Within DFT (r2SCAN), MnNi14Sb in P4/mmm, No. 123 is found to have a V/N of 11.2 Å³/atom.
YInPo2 in R-3m, No. 166 was studied in r2SCAN+rVV10, where its V/N equals 35.4 Å³/atom.
Within DFT (r2SCAN), SrZn2Ga in Amm2 is found to have a V/N of 21.8 Å³/atom.
Cs2La4Cu4S9 in C2/m, No. 12 was studied in r2SCAN+rVV10, where its V/N equals 24.9 Å³/atom.
Cu5AsBr12 in C2/m, No. 12 was studied in r2SCAN+U+rVV10, where its V/N equals 25.1 Å³/atom.
Pt2NiGa in I4/mmm, No. 139 was studied in DFT (r2SCAN), where its V/N equals 13.8 Å³/atom.
CaPd2Zn2 in I4/mmm, No. 139 was studied in DFT (r2SCAN), where its V/N equals 18.5 Å³/atom.
Within r2SCAN+rVV10, Ca2As2Te in I4/mmm, No. 139 is found to have a V/N of 25.3 Å³/atom.
Within DFT (r2SCAN), BaZnIn2Sn in Imm2, No. 44 is found to have a V/N of 27.8 Å³/atom.
LaAgZn in Imm2, No. 44 was studied in DFT (r2SCAN), where its V/N equals 23.3 Å³/atom.
Ba3Ga2Al3 in Cmcm was studied in DFT (r2SCAN), where its V/N equals 30.0 Å³/atom.
Within DFT (r2SCAN), Ca2Ag3ZnGa4 in P-4m2 is found to have a V/N of 20.2 Å³/atom.